First-principles data

HSE06 predicts that C49 hafnium disilicide [Cmcm] has a minimum optical phonon frequency ω_min at the Γ point (imaginary modes negative) of 110.8 cm-1.
r2SCAN predicts that rhombohedral Lu2IrNi3 [R-3m] has a minimum optical phonon frequency ω_min at the Γ point (imaginary modes negative) of 88.76 cm-1.
HSE06+D3 predicts that monoclinic ScSBr [C2/m] has a minimum optical phonon frequency ω_min at the Γ point (imaginary modes negative) of 33.83 cm-1.
PET-OMAD-S (machine-learned potential) gives B1 indium monoselenide (ε_[001] = +1%, uniaxial) a minimum optical phonon frequency ω_min at the Γ point (imaginary modes negative) of 86.26 cm-1.
PBEsol gives orthorhombic Sc3Sb2S [Immm] a minimum optical phonon frequency ω_min at the Γ point (imaginary modes negative) of 59.87 cm-1.
r2SCAN gives Ra3Sr3S2O4 [P-1] a minimum optical phonon frequency ω_min at the Γ point (imaginary modes negative) of -34.00 cm-1, a mean clamped-ion dielectric constant of 4.068 and a long-wavelength refractive index n_∞ averaged over polarisation directions of 2.017.
PET-OMAD-S (machine-learned potential) gives chalcopyrite zinc tin antimonide (under biaxial strain of +1.2% in the (001) plane) a minimum optical phonon frequency ω_min at the Γ point (imaginary modes negative) of 41.71 cm-1.
PBEsol predicts that orthorhombic LaYO3 (lanthanum yttrium oxide) [Imma] has a minimum optical phonon frequency ω_min at the Γ point (imaginary modes negative) of -70.93 cm-1, a mean clamped-ion dielectric constant of 4.660 and a long-wavelength refractive index n_∞ averaged over polarisation directions of 2.159.
PBEsol gives monoclinic RbKSb2S4 [C2] a minimum optical phonon frequency ω_min at the Γ point (imaginary modes negative) of 42.27 cm-1, a mean clamped-ion dielectric constant of 5.481 and a long-wavelength refractive index n_∞ averaged over polarisation directions of 2.341.
PBEsol gives Sc3Ni2Zn [P4/mmm] a minimum optical phonon frequency ω_min at the Γ point (imaginary modes negative) of 93.89 cm-1.
HSE06 gives InMnGaF6 [P312] (+1.5% biaxial strain in the (0001) plane) a minimum optical phonon frequency ω_min at the Γ point (imaginary modes negative) of 46.48 cm-1.
r2SCAN gives orthorhombic Nb5Mo [Cmmm] (ε_[010] = -3.6%, uniaxial) a minimum optical phonon frequency ω_min at the Γ point (imaginary modes negative) of 128.3 cm-1.
r2SCAN gives tetragonal MgB2GeN4 [I-42m] (ε_[100] = +2.4%, uniaxial) a minimum optical phonon frequency ω_min at the Γ point (imaginary modes negative) of 320.3 cm-1, a mean clamped-ion dielectric constant of 5.028 and a long-wavelength refractive index n_∞ averaged over polarisation directions of 2.242.
PBEsol gives monoclinic HgSc2Se2Te2 [C2] (under biaxial strain of +1.5% in the (001) plane) a minimum optical phonon frequency ω_min at the Γ point (imaginary modes negative) of 22.17 cm-1, a mean clamped-ion dielectric constant of 8.582 and a long-wavelength refractive index n_∞ averaged over polarisation directions of 2.929.
PBEsol gives Cs3Au2Br [Immm] (at 2 GPa) a minimum optical phonon frequency ω_min at the Γ point (imaginary modes negative) of 15.67 cm-1.
PET-OMat-S (machine-learned potential) predicts that Hf2PdSi2 [Immm] (at 3 GPa) has a minimum optical phonon frequency ω_min at the Γ point (imaginary modes negative) of 94.32 cm-1.